Ag₄SSeSi₂Te₄ (Cm, no. 8); HSE06; energy relative to the composition-weighted average of Ag₂SiSeTe₂ and Ag₂SiSTe₂ in their Cmc21 forms: 0.997 meV per atom
Al₂As₄SiZn (I4̄2m, no. 121); LDA; ΔE_f: -0.33 eV per atom